Simulation summary

* InGa5As3Sb3 [P3m1], +0.8% biaxial strain in the (0001) plane: r²SCAN50 V/N 26.2 Å³/atom
* CuCdAlTe3 [Cm, monoclinic]: PET-MAD-S 1.6 (machine-learned potential) V/N 29.8 Å³/atom